{"formula": "Ga₅N₃P₂", "sg": "R3m", "case": "Mg atom occupying a Ga lattice site (Mg_Ga) (site 3 of 5), 1/15 substitution", "xc": "GGA-PBEsol", "lattice parameter a [Å]": 3.401, "c [Å]": 43.47, "average nearest-neighbor distance at the doped site [Å]": 1.955, "relative change in mean atomic volume [%]": -0.443}
{"formula": "B8 aluminum phosphide", "case": "Si atom occupying a P lattice site (Si_P), doped with 4.17% silicon", "xc": "r²SCAN", "lattice parameter a [Å]": 3.614, "c [Å]": 5.688, "average nearest-neighbor distance at the 6-coordinate dopant site [Å]": 2.568, "relative change in mean atomic volume [%]": 0.591}
{"formula": "TaSnS₂Se₂", "sg": "P-3m1", "xc": "r2SCAN+D3(BJ)", "lattice parameter a [Å]": 3.580, "c [Å]": 12.13}
{"formula": "Hf3Nb4C2N5", "sg": "P1", "case": "P substituting for N (site 3 of 5), 1 in 10", "xc": "r²SCAN", "lattice parameter a [Å]": 3.196, "cell length b [Å]": 7.188, "c [Å]": 7.974, "average nearest-neighbor distance at the 6-coordinate dopant site [Å]": 2.435, "relative change in mean atomic volume [%]": 4.000}
{"formula": "TaWMo₂", "sg": "Imm2", "xc": "r²SCAN", "lattice parameter a [Å]": 3.187, "cell length b [Å]": 4.499, "c [Å]": 9.037, "ρ_calc [g/cm3]": 14.27, "mean nearest-neighbor separation [Å]": 2.741, "shortest interatomic contact [Å]": 2.735}
{"formula": "ramsdellite-type titanium dioxide", "case": "Ce atom occupying a Ti lattice site (Ce_Ti), 1/8 substitution", "xc": "HSE", "lattice parameter a [Å]": 9.845, "cell length b [Å]": 3.042, "c [Å]": 4.824, "average nearest-neighbor distance at the 6-coordinate dopant site [Å]": 2.213, "relative change in mean atomic volume [%]": 5.962}
{"formula": "CuAu-type copper indium sulfide", "case": "Sb atom occupying an In lattice site (Sb_In), doped with 6.25% antimony", "xc": "r²SCAN", "lattice parameter a [Å]": 3.942, "c [Å]": 5.498, "average nearest-neighbor distance at the 4-coordinate dopant site [Å]": 2.649, "relative change in mean atomic volume [%]": 0.676}
{"formula": "Hf4Ta2Al3C3", "sg": "C2/c", "xc": "r²SCAN", "lattice parameter a [Å]": 9.608, "cell length b [Å]": 5.548, "c [Å]": 14.44}
{"formula": "InGaS₃", "sg": "P6₁", "case": "Pb atom occupying an In lattice site (Pb_In), 1/6 substitution", "xc": "r²SCAN", "lattice parameter a [Å]": 6.805, "c [Å]": 18.18, "average nearest-neighbor distance at the 5-coordinate dopant site [Å]": 2.783, "relative change in mean atomic volume [%]": 1.384}
{"formula": "corundum-type titanium(III) oxide", "case": "Re atom occupying a Ti lattice site (Re_Ti), 1/16 substitution", "xc": "r²SCAN", "lattice parameter a [Å]": 5.038, "c [Å]": 14.08, "average nearest-neighbor distance at the 6-coordinate dopant site [Å]": 2.081, "relative change in mean atomic volume [%]": -0.006}
{"formula": "ZrSe₂Br₂", "sg": "C2/m", "case": "Hf atom occupying a Zr lattice site (Hf_Zr), 1/10 substitution", "xc": "HSE06+D3", "lattice parameter a [Å]": 6.777, "cell length b [Å]": 12.41, "c [Å]": 7.222, "average nearest-neighbor distance at the 8-coordinate dopant site [Å]": 2.732, "relative change in mean atomic volume [%]": -0.160}
{"formula": "SrLaY2Co", "sg": "P2/m", "xc": "r²SCAN", "lattice parameter a [Å]": 5.346, "cell length b [Å]": 5.550, "c [Å]": 5.551}
{"formula": "Ca₂FeIrO₆", "sg": "C2/m", "case": "In atom occupying an Ir lattice site (In_Ir), 1/4 substitution", "xc": "r²SCAN", "remark": "not the ground state; doubtful", "lattice parameter a [Å]": 9.458, "cell length b [Å]": 5.467, "c [Å]": 5.507, "average nearest-neighbor distance at the 6-coordinate dopant site [Å]": 2.120, "relative change in mean atomic volume [%]": 1.773}
{"formula": "Ba₃SnO", "sg": "Imma", "case": "S atom occupying an O lattice site (S_O), 1/6 substitution", "xc": "r²SCAN", "lattice parameter a [Å]": 7.829, "cell length b [Å]": 11.11, "c [Å]": 7.885, "average nearest-neighbor distance at the 6-coordinate dopant site [Å]": 3.003, "relative change in mean atomic volume [%]": 4.690}
{"formula": "LaY₅Al₄", "sg": "P4/mmm", "xc": "r²SCAN", "lattice parameter a [Å]": 3.586, "c [Å]": 20.16}
{"formula": "InGa₄Al₂As₇", "sg": "R3m", "xc": "r²SCAN", "lattice parameter a [Å]": 4.054, "c [Å]": 69.60}
{"formula": "Li₆S₂Se", "sg": "C2/m", "xc": "GGA-PBEsol", "lattice parameter a [Å]": 5.748, "cell length b [Å]": 5.748, "c [Å]": 9.107}
{"formula": "Zn₂Cr₃O₈", "sg": "C2/m", "xc": "r²SCAN", "lattice parameter a [Å]": 10.13, "cell length b [Å]": 5.822, "c [Å]": 4.965, "ρ_calc [g/cm3]": 5.036, "mean nearest-neighbor separation [Å]": 1.889, "conventional unit cell angle β [deg]": 110.9}
{"formula": "ordered Sn₀.₁₈₇₅Ge₀.₈₁₂₅", "sg": "Cm", "case": "Tl atom occupying a Sn lattice site (Tl_Sn) (site 3 of 3), 1/6 substitution", "xc": "r²SCAN", "lattice parameter a [Å]": 14.36, "cell length b [Å]": 8.247, "c [Å]": 7.207, "average nearest-neighbor distance at the 4-coordinate dopant site [Å]": 2.634, "relative change in mean atomic volume [%]": 0.347}
{"formula": "ScSbSe₂Te", "sg": "Cm", "xc": "r2SCAN+D3(BJ)", "lattice parameter a [Å]": 19.79, "cell length b [Å]": 3.998, "c [Å]": 7.005, "ρ_calc [g/cm3]": 5.455, "mean nearest-neighbor separation [Å]": 2.756, "conventional unit cell angle β [deg]": 96.30}
{"formula": "ordered In₀.₅Ga₀.₅P₀.₂₅Sb₀.₇₅", "sg": "Amm2", "xc": "r²SCAN", "lattice parameter a [Å]": 4.345, "cell length b [Å]": 8.767, "c [Å]": 12.42}
{"formula": "Cr3Si-type V₃Ge", "case": "Mo atom occupying a vanadium lattice site (Mo_V), doped with 8.33% molybdenum", "xc": "r²SCAN", "lattice parameter a [Å]": 4.753, "average nearest-neighbor distance at the 14-coordinate dopant site [Å]": 2.772, "relative change in mean atomic volume [%]": 1.083}
{"formula": "MgZr₃N", "sg": "Cmcm", "case": "Mo atom occupying a Zr lattice site (Mo_Zr) (15-fold site), 1/18 substitution", "xc": "r²SCAN", "lattice parameter a [Å]": 3.306, "cell length b [Å]": 12.23, "c [Å]": 9.120, "average nearest-neighbor distance at the 2-coordinate dopant site [Å]": 2.249, "relative change in mean atomic volume [%]": -1.297}
{"formula": "Ba₂AgZn₃Sb₄", "sg": "C222", "case": "Au atom occupying a Zn lattice site (Au_Zn) (4-fold site), 1/9 substitution", "xc": "GGA-PBEsol", "lattice parameter a [Å]": 7.024, "cell length b [Å]": 6.990, "c [Å]": 10.44, "average nearest-neighbor distance at the 4-coordinate dopant site [Å]": 2.874, "relative change in mean atomic volume [%]": -0.052}